Computed values

WC predicts that the point defect Cl(P) in strontium gallium phosphide (SrGaP) (Pnma) (1-in-8 replacement) has a calculated energy gap between occupied and unoccupied states of 0.000 eV.

rev-vdW-DF2 predicts that Ir2IBr5 (P1) has an IrI₃–IrBr₃ mixing energy (C2/m endmembers as reference) of 6.967 meV atom⁻¹.

PBEsol gives the (100) surface of Ba8Au2P (C2/m) (19.9 Å film) a surface energy σ of 0.28 J/m^2.

PBEsol predicts that a neutral Zn vacancy in Fe2IrZn (Cmmm) (32-atom cell, from the pure elements) has a defect formation enthalpy ΔHf of 1.76 eV.

N12-SX predicts that a (100)-oriented surface of Ba₂SbSnP (P2₁/m) (14.7-Å-thick slab) has a calculated minimum vertical band gap of 0.773 eV.

MS-B86bl predicts that Ba₂Al intermetallic (C2/m) has an electronic density of states near the Fermi level (within about 0.2 eV) of 1.245 states/eV per atom.

HSE06 gives the point defect Sn(As) in PdAsO₄ (I4₁md) (1-in-6 replacement) an electronic density of states near the Fermi level (within about 0.4 eV) of 0.174 states/eV per atom.

MACE-MPA-0 (machine-learned potential) predicts that barium mercury oxide (Ba₂HgO₃) (C2/c) has a volume of 20.9 Å3/atom.